Simulation summary

## Zn4Au2Ba3 [C2/m]
r²SCAN results
resistivity–mean free path product along the worst axis: 18.3 ×10⁻¹⁶ Ω m²

## Rh3CaAs2 [C2/m]
r²SCAN results
rhodium 4d occupation number per atom: 8.4
E_F-referenced center of mass of the occupied Rh 4d partial DOS: -2.64 eV
arsenic 4s occupation number per atom: 1.6
E_F-referenced center of mass of the occupied As 4s partial DOS: -12.11 eV
arsenic 4p occupation number per atom: 3.6
E_F-referenced center of mass of the occupied As 4p partial DOS: -4.46 eV

## TaPtCuO6 [P4_2nm]
r²SCAN+U results
absolute value of eQV_zz/h at the tantalum nucleus: 974 MHz
highest ν_NQR(Ta): 206 MHz

## CeRbCs2Cl6 [Fm-3m]
r²SCAN+U results
mean Bader atomic volume of cesium: 46.8 Å³
mean Bader atomic volume of rubidium: 26.2 Å³
mean Bader atomic volume of cerium: 19.6 Å³
mean Bader atomic volume of chlorine: 40.7 Å³

## AuPd4Ca5 [P4/mmm]
r²SCAN results
imaginary part of the interband dielectric function at 3 eV: 4.7
imaginary part of the interband dielectric function at 5 eV: 3.6

## La2Nb3Si4 [P21/c]
r²SCAN results
elastic stiffness C44: 80.0 GPa
elastic stiffness C55: 83.0 GPa
elastic stiffness C66: 88.6 GPa
elastic stiffness C15: -11.9 GPa
elastic stiffness C25: -6.8 GPa
elastic stiffness C35: 2.2 GPa

## HfCrLiS4 [Imma]
r²SCAN results
Néel transition temperature: 60 K
MFA critical temperature T_c: 100 K
T_CW: 32 K
energy span of the magnon dispersion: 32 meV
maximum magnon velocity: 4.6 km s⁻¹
lowest magnon propagation speed: 3.2 km s⁻¹

## FeHoTeO6 [P-31c]
r²SCAN+U shifted to the HSE06 gap results
refractive index in the long-wavelength limit: 1.95
optical permittivity ε_opt: 3.80
RI at 589 nm: 1.99
long-wavelength birefringence: 0.081
optical birefringence at 589 nm: 0.091
Abbe's number: 30